formula  space group  method  remark  heat of formation [eV atom⁻¹]  experiment
SrCuZn$_{2}$Ga  Imm2  PBEsol  -  -0.2  -
LaIr$_{5}$Al$_{2}$  I4/mmm  LDA  doubtful: it includes the strain energy of another functional's geometry  -0.5  -
AlPOTe$_{3}$  P1  r2SCAN+D3(BJ)  doubtful: it includes the strain energy of another functional's geometry  -0.6  -
BeO  P42/mnm  r2SCAN+D3(BJ)-ATM  -  -3.0  BeO (α, P63mc): formation enthalpy -145.4 kcal/mol (298 K)
Nb$_{7}$Ta  I4/mmm  HSE06  doubtful: it includes the strain energy of another functional's geometry  0.0  -
Zn$_{2}$HfTiN$_{4}$  P2/m  RPA@r2SCAN  -  -0.9  -
La$_{2}$InSi  Fm$\bar{3}$m  LDA  -  -0.4  -
Sc2PdAg  P4/mmm  HSE06  -  -0.7  -
ZrAu  P4/nmm  MS2  -  -0.6  -
MgHgS$_{2}$  R$\bar{3}$m  PET-OMat-S+D3(BJ) (machine-learned potential)  -  -0.8  -
CaSnWO$_{6}$  P312  LDA  -  -2.6  -
Mg$_{2}$WCu$_{3}$  P4/mmm  SOGGA  -  0.1  -